compound & case & theory & remark & saddle-point energy relative to the isolated reactants [eV] & ΔE‡ (from the adsorbed state) [eV] & inhibitor-induced shift in transition-state energy (inhibited minus uninhibited surface, each at its best site) [eV] \\
\hline
amorphous SiO2 with 4.1 OH per nm² & reaction O-H* + HfCp(NMe2)3 → O-Hf(C5H5)(NMe2)2* + HNMe2 (HfCp(NMe2)3 = (cyclopentadienyl)tris(dimethylamido)hafnium) at a full inhibitor layer of pivalic acid (bound by tBuCOOH + OH* → C5H9O2* + H2O; 2.8 per nm²), less one molecule per cell,, 1.45 nm² cell & r2SCAN+rVV10 & not checked against measurements; an unconfirmed saddle; one patch of a glass that a learned potential made; the slab has a lower form & -0.26 & 0.75 & 1.33 \\